{"compound": "tetragonal ZrO2 (P42/nmc) whose cation sites are 6.25% La and 6.25% Y and whose O sites are 3.12% vacant for charge compensation", "system": "0 GPa, Zr28La2Y2O62 quasirandom supercell, single configuration", "method": "r2SCAN+rVV10", "effective coordination number of La": 7.8, "average first-shell bond length of La [Å]": 2.438, "effective coordination number of Zr": 6.8, "average first-shell bond length of Zr [Å]": 2.158, "effective coordination number of Y": 7.2, "average first-shell bond length of Y [Å]": 2.322}
{"compound": "monoclinic (P21/c) ZrO2 with La on 6.25% of the cation sites, compensating vacancies on 1.56% of the O sites and uncompensated vacancies on 1.56% of the O sites", "system": "stress-free, one quasi-random Zr30La2O62 cell", "method": "r2SCAN+rVV10", "effective coordination number of La": 5.6, "average first-shell bond length of La [Å]": 2.389, "effective coordination number of Zr": 6.6, "average first-shell bond length of Zr [Å]": 2.142, "effective coordination number of O": 3.4, "average first-shell bond length of O [Å]": 2.147}
{"compound": "polar o-phase ZrO2 (Pca2_1) doped with La on 6.25% of cation sites, with 1.56% of the O sites vacant for charge compensation and a further 3.12% vacant uncompensated", "system": "0 GPa, Zr30La2O61 quasirandom supercell, single configuration", "method": "r2SCAN+rVV10", "effective coordination number of La": 6.2, "average first-shell bond length of La [Å]": 2.419, "effective coordination number of Zr": 6.4, "average first-shell bond length of Zr [Å]": 2.143, "effective coordination number of O": 3.3, "average first-shell bond length of O [Å]": 2.148}
{"compound": "monoclinic (P21/c) HfO2 with La on 12.5% of the cation sites and Ta on 12.5% of the cation sites", "system": "stress-free, one quasi-random Hf24La4Ta4O64 cell", "method": "r2SCAN+rVV10", "effective coordination number of La": 6.6, "average first-shell bond length of La [Å]": 2.350, "effective coordination number of Hf": 6.7, "average first-shell bond length of Hf [Å]": 2.134, "effective coordination number of Ta": 6.4, "average first-shell bond length of Ta [Å]": 2.043}
{"compound": "antipolar orthorhombic Pbca ZrO2 with cation fractions of 12.5% lanthanum and 12.5% niobium", "system": "0 GPa, Zr24La4Nb4O64 quasirandom supercell, single configuration", "method": "r2SCAN+rVV10", "effective coordination number of La": 6.8, "average first-shell bond length of La [Å]": 2.375, "effective coordination number of Zr": 6.7, "average first-shell bond length of Zr [Å]": 2.156, "effective coordination number of Nb": 6.4, "average first-shell bond length of Nb [Å]": 2.043}
{"compound": "layered perovskite Sr2TiO4 (Ruddlesden-Popper) with 1 La in place of Sr and 1 Al in place of Ti for every 4 formula units", "system": "energetically preferred among the configurations studied, mechanically free, space group No. 25 (Pmm2)", "method": "r2SCAN+rVV10", "remark": "not checked against measurements", "effective coordination number of La": 8.5, "maximum atomic displacement of La relative to its ideal position [Å]": 0.02, "average bond length dav of Ti [Å]": 1.945, "min. Ti bond length [Å]": 1.914, "effective coordination number of Ti": 5.8, "maximum atomic displacement of Ti relative to its ideal position [Å]": 0.05}
{"compound": "rutile-type TiO2 with 1 substitutional La on the Ti sublattice and 1 interstitial H per 16-formula-unit cell", "system": "lowest-energy configuration found, zero stress, space group P1", "method": "r2SCAN+rVV10", "remark": "not checked against measurements; the rutile cell is partly reconstructed; the rutile cell can't hold a distortion that may lower it", "effective coordination number of La": 6.1, "maximum atomic displacement of La relative to its ideal position [Å]": 0.36, "maximum atomic displacement of O relative to its ideal position [Å]": 0.53, "average bond length dav of H [Å]": 0.983, "min. H bond length [Å]": 0.983, "effective coordination number of H": 1}
{"compound": "monoclinic (P21/c) Hf0.5Zr0.5O2 with La on 6.25% of the cation sites and F on 3.12% of the anion sites", "system": "stress-free, one quasi-random Hf15Zr15La2O62F2 cell", "method": "r2SCAN+rVV10", "effective coordination number of La": 6.7, "average first-shell bond length of La [Å]": 2.352, "effective coordination number of Hf": 6.6, "average first-shell bond length of Hf [Å]": 2.129, "effective coordination number of Zr": 6.7, "average first-shell bond length of Zr [Å]": 2.144}
{"compound": "polar orthorhombic (Pca21) ZrO2 with La on 6.25% of the cation sites and Nb on 6.25% of the cation sites", "system": "0 GPa, Zr28La2Nb2O64 quasirandom supercell, single configuration", "method": "r2SCAN+rVV10", "effective coordination number of La": 6.8, "average first-shell bond length of La [Å]": 2.375, "effective coordination number of Zr": 6.7, "average first-shell bond length of Zr [Å]": 2.147, "effective coordination number of Nb": 6.2, "average first-shell bond length of Nb [Å]": 2.038}
{"compound": "(La, Ta) co-doped monoclinic Hf0.5Zr0.5O2 (P21/c) with 6.25% La and 6.25% Ta on the cation sites", "system": "0 GPa, Hf14Zr14La2Ta2O64 quasirandom supercell, single configuration", "method": "r2SCAN+rVV10", "effective coordination number of La": 6.7, "average first-shell bond length of La [Å]": 2.352, "effective coordination number of Hf": 6.6, "average first-shell bond length of Hf [Å]": 2.129, "effective coordination number of Zr": 6.7, "average first-shell bond length of Zr [Å]": 2.143}
{"compound": "polar orthorhombic Hf0.5Zr0.5O2 (space group 29) with cation-site La at 6.25% and compensating O vacancies on 1.56% of the O sublattice", "system": "(001) film, biaxial strain ε = +1%, one quasi-random cation arrangement in a Hf15Zr15La2O63 cell", "method": "r2SCAN+rVV10", "effective coordination number of La": 6.6, "average first-shell bond length of La [Å]": 2.401, "effective coordination number of Hf": 6.6, "average first-shell bond length of Hf [Å]": 2.139, "effective coordination number of Zr": 6.5, "average first-shell bond length of Zr [Å]": 2.147}
{"compound": "(La, Ta)-codoped t-ZrO2 (P42/nmc) with dopants on 6.25% and 6.25% of cation sites, respectively", "system": "in-plane cell vectors of the polar phase's (001) plane scaled by +2% biaxial strain, own orientation of lowest energy, one special quasi-random Zr28La2Ta2O64 cell", "method": "r2SCAN+rVV10", "remark": "the tetragonal cell is distorted, and is tetragonal only on average", "effective coordination number of La": 7.6, "average first-shell bond length of La [Å]": 2.434, "effective coordination number of Zr": 6.0, "average first-shell bond length of Zr [Å]": 2.136, "effective coordination number of Ta": 5.2, "average first-shell bond length of Ta [Å]": 1.961}
{"compound": "polar orthorhombic (Pca21) ZrO2 with La on 6.25% of the cation sites and Nb on 6.25% of the cation sites", "system": "(001) film, biaxial strain ε = 0%, one quasi-random cation arrangement in a Zr28La2Nb2O64 cell", "method": "r2SCAN+rVV10", "effective coordination number of La": 6.9, "average first-shell bond length of La [Å]": 2.377, "effective coordination number of Zr": 6.7, "average first-shell bond length of Zr [Å]": 2.147, "effective coordination number of Nb": 6.3, "average first-shell bond length of Nb [Å]": 2.040}
{"compound": "tetragonal HfO2 (P42/nmc) whose cation sites are 12.5% La and 6.25% Ti and whose O sites are 3.12% vacant for charge compensation", "system": "0 GPa, Hf26La4Ti2O62 quasirandom supercell, single configuration", "method": "r2SCAN+rVV10", "remark": "the tetragonal cell is distorted, and is tetragonal only on average", "effective coordination number of La": 7.8, "average first-shell bond length of La [Å]": 2.443, "effective coordination number of Hf": 6.6, "average first-shell bond length of Hf [Å]": 2.135, "effective coordination number of Ti": 4.5, "average first-shell bond length of Ti [Å]": 1.907}
{"compound": "anatase TiO2 with 1 La for Ti and 1 V for Ti in 8 formula units", "system": "lowest arrangement found, stress-free, space group Cm", "method": "r2SCAN+rVV10", "remark": "not checked against measurements; functionals give different space groups", "effective coordination number of La": 5.8, "maximum atomic displacement of La relative to its ideal position [Å]": 0.10, "average bond length dav of V [Å]": 1.776, "min. V bond length [Å]": 1.659, "effective coordination number of V": 4.5, "maximum atomic displacement of V relative to its ideal position [Å]": 0.44}
{"compound": "monoclinic (P21/c) HfO2 with La on 3.12% of the cation sites, Al on 3.12% of the cation sites and compensating vacancies on 1.56% of the O sites", "system": "stress-free, one quasi-random Hf30LaAlO63 cell", "method": "r2SCAN+rVV10", "effective coordination number of La": 5.8, "average first-shell bond length of La [Å]": 2.361, "effective coordination number of Hf": 6.6, "average first-shell bond length of Hf [Å]": 2.121, "effective coordination number of Al": 5.4, "average first-shell bond length of Al [Å]": 1.958}
{"compound": "(La, Nb) co-doped monoclinic HfO2 (P21/c) with 6.25% La and 6.25% Nb on the cation sites", "system": "in-plane cell vectors of the polar phase's (001) plane scaled by 0% biaxial strain, own orientation of lowest energy, one special quasi-random Hf28La2Nb2O64 cell", "method": "r2SCAN+rVV10", "effective coordination number of La": 6.7, "average first-shell bond length of La [Å]": 2.346, "effective coordination number of Hf": 6.7, "average first-shell bond length of Hf [Å]": 2.128, "effective coordination number of Nb": 6.4, "average first-shell bond length of Nb [Å]": 2.042}
{"compound": "tetragonal (P42/nmc) ZrO2 with La on 6.25% of the cation sites and compensating vacancies on 1.56% of the O sites", "system": "clamped to the polar phase's (111) plane at -2% biaxial strain, in its own lowest orientation, one quasi-random Zr30La2O63 cell", "method": "r2SCAN+rVV10", "effective coordination number of La": 7.1, "average first-shell bond length of La [Å]": 2.417, "effective coordination number of Zr": 6.5, "average first-shell bond length of Zr [Å]": 2.146, "effective coordination number of O": 3.3, "average first-shell bond length of O [Å]": 2.154}
{"compound": "SrTiO3 (perovskite, 4 f.u. cell, 1 Zn in place of Ti, 2 La in place of Sr)", "system": "lowest-energy configuration found, zero stress, space group P1", "method": "r2SCAN+rVV10", "remark": "not checked against measurements", "effective coordination number of La": 9, "maximum atomic displacement of La relative to its ideal position [Å]": 0.19, "average bond length dav of Ti [Å]": 1.947, "min. Ti bond length [Å]": 1.852, "effective coordination number of Ti": 5.8, "maximum atomic displacement of Ti relative to its ideal position [Å]": 0.10}
{"compound": "Pca21-phase ZrO2 doped with 6.25% La and 3.12% Ce (cation-site basis) and containing 1.56% compensating O vacancies (O-site basis)", "system": "0 GPa, Zr29La2CeO63 quasirandom supercell, single configuration", "method": "r2SCAN+rVV10", "effective coordination number of La": 6.7, "average first-shell bond length of La [Å]": 2.399, "effective coordination number of Zr": 6.6, "average first-shell bond length of Zr [Å]": 2.145, "effective coordination number of Ce": 6.9, "average first-shell bond length of Ce [Å]": 2.281}
{"compound": "antipolar orthorhombic (Pbca) ZrO2 with La on 12.5% of the cation sites, Si on 6.25% of the cation sites and compensating vacancies on 3.12% of the O sites", "system": "stress-free, one quasi-random Zr26La4Si2O62 cell", "method": "r2SCAN+rVV10", "effective coordination number of La": 7.1, "average first-shell bond length of La [Å]": 2.434, "effective coordination number of Zr": 6.4, "average first-shell bond length of Zr [Å]": 2.139, "effective coordination number of Si": 4.4, "average first-shell bond length of Si [Å]": 1.692}
{"compound": "tetragonal (P42/nmc) Hf0.5Zr0.5O2 with La on 6.25% of the cation sites and P on 6.25% of the cation sites", "system": "stress-free, one quasi-random Hf14Zr14La2P2O64 cell", "method": "r2SCAN+rVV10", "remark": "the tetragonal cell is distorted, and is tetragonal only on average", "effective coordination number of La": 7.7, "average first-shell bond length of La [Å]": 2.424, "effective coordination number of Hf": 6.2, "average first-shell bond length of Hf [Å]": 2.118, "effective coordination number of Zr": 6.4, "average first-shell bond length of Zr [Å]": 2.140}
{"compound": "(La, Ta)-codoped t-HfO2 (P42/nmc) with dopants on 3.12% and 3.12% of cation sites, respectively", "system": "0 GPa, Hf30LaTaO64 quasirandom supercell, single configuration", "method": "r2SCAN+rVV10", "remark": "the tetragonal cell is distorted, and is tetragonal only on average", "effective coordination number of La": 7.8, "average first-shell bond length of La [Å]": 2.403, "effective coordination number of Hf": 6.5, "average first-shell bond length of Hf [Å]": 2.131, "effective coordination number of Ta": 5.6, "average first-shell bond length of Ta [Å]": 1.996}
{"compound": "antipolar orthorhombic Pbca ZrO2 with cation fractions of 12.5% lanthanum and 12.5% tantalum", "system": "0 GPa, Zr24La4Ta4O64 quasirandom supercell, single configuration", "method": "r2SCAN+rVV10", "effective coordination number of La": 6.8, "average first-shell bond length of La [Å]": 2.374, "effective coordination number of Zr": 6.7, "average first-shell bond length of Zr [Å]": 2.156, "effective coordination number of Ta": 6.5, "average first-shell bond length of Ta [Å]": 2.045}